DFT results

DFT-PBEsol run on InGa2As3 (C222_1, No. 20) (remark: doubtful: the gap is so narrow that the bands may be crossed or inverted) finished: theoretical band gap = 0.1 eV
LAK run on Ti2Zr4N3 (Cm, No. 8), with the lattice vectors of Ti2Nb4N3 finished: theoretical band gap = 0.0 eV
HSE06+D3(BJ) run on Ta3TeS (Cmcm) finished: theoretical band gap = 0.0 eV
DFT-HSE06 run on LaMnSbO6 (P312, No. 149) finished: theoretical band gap = 4.1 eV
evGW0@r2SCAN run on Mg4TeSe3 (Pm-3m) finished: theoretical band gap = 2.6 eV
HISS run on VRe2 (I4/mmm) finished: theoretical band gap = 0.0 eV
optB88-vdW run on Pt3Pd5 (R-3m, No. 166) finished: theoretical band gap = 0.0 eV
DFT (LDA) run on ordered Sc0.5In0.25Ga0.25N (Amm2, No. 38) finished: theoretical band gap = 1.5 eV
DD-r2SCANH run on Li2CdTiO4 (I-4, No. 82) finished: theoretical band gap = 6.0 eV
DD-r2SCANH+SOC run on Sc2Se3 (R-3c, No. 167) finished: theoretical band gap = 2.0 eV [observed: Sc2Se3 (Fddd): band gap = 2.13 eV]
BEEF-vdW run on Mg4Sc4ZnCu (Cmmm, No. 65) finished: theoretical band gap = 0.0 eV
DFT-HSE06 run on B8 AlAs, (0001) biaxial strain, ε = +1.2% finished: theoretical band gap = 0.0 eV [observed: unstrained AlAs (zincblende, F-43m): band gap = 2.15 eV (300 K, indirect)]